With r²SCAN, we obtain for the (130) surface of LaNi4Si (Cmmm) (no spin) a surface energy of 1.7 J/m2.